{"compound": "SrCa3Rh2Ag2N2", "space_group": "Fmmm", "method": "r2SCAN", "mean distance from Sr to its 2 nearest neighbours [Å]": 2.655}
{"compound": "orthorhombic YWO4", "space_group": "Cmmm, orthorhombic", "system": "neutral missing O atom (v(O)) (3-fold site), supercell size: 24 atoms, reference: pure elements", "method": "HSE06", "remark": "doubtful: it includes the strain energy of another functional's geometry", "formation energy [eV]": 5.3}
{"compound": "tetragonal Sr3PbTe4", "space_group": "P4/mmm, tetragonal", "system": "neutral interstitial Sr (Sr(i)), supercell size: 32 atoms, reference: pure elements", "method": "r2SCAN+rVV10", "formation energy [eV]": -0.6}
{"compound": "inverse spinel diiron nickel tetraoxide", "space_group": "Imma, orthorhombic", "method": "r2SCAN", "largest spin moment on one atom [μB]": 4.104, "expt.": "NiFe2O4 (inverse spinel, Fd-3m): ordered moment 4.86 μB (for Fe, tetrahedral A site, neutron diffraction)"}
{"compound": "orthorhombic NbPtSi", "space_group": "Pnma, orthorhombic", "system": "Cu-for-Pt substitution (Cu(Pt)), sublattice concentration 1/8", "method": "TASK", "density of states within about 0.4 eV of the Fermi level [states/eV per atom]": 0.448}
{"compound": "rhombohedral TaSi7C8", "space_group": "R3m, rhombohedral", "method": "GFN1-xTB (tight binding)", "density of states within about 0.4 eV of the Fermi level [states/eV per atom]": 0.155}
{"compound": "1T-hafnium(IV) telluride", "system": "S-for-Te substitution (S(Te)), sublattice concentration 1/18", "method": "HSE06+D3(BJ)", "density of states within about 0.4 eV of the Fermi level [states/eV per atom]": 0.154}
{"compound": "monoclinic CdHg2Se3 (0 1 0)", "space_group": "Cc, monoclinic", "system": "19.5 Å thick film", "method": "SevenNet-l3i5+D3(BJ) (machine-learned potential)", "surface energy [J/m2]": 0.4}
{"compound": "Ga6P2AsSb3", "space_group": "P3m1", "system": "Se substituting for Sb (site 2 of 3), 1 in 9", "method": "LDA", "remark": "doubtful: it includes the strain energy of another functional's geometry", "substitution energy [eV]": -0.3}
{"compound": "orthorhombic Mg2CdS3 (0 1 0)", "space_group": "Fdd2, orthorhombic", "system": "12.1 Å thick film", "method": "HSE06", "electron affinity [eV]": 3.3}
{"compound": "Mn3Ga", "system": "(10-10) film, roughly 9 angstroms thick", "method": "r2SCAN", "remark": "not the ground state", "net magnetic moment [μB/atom]": 1.9}
{"compound": "tetragonal Y2Ag2Sn (1 0 0)", "space_group": "P4/mbm, tetragonal", "system": "15.2 Å thick film", "method": "rev-vdW-DF2", "work function [eV]": 3.4}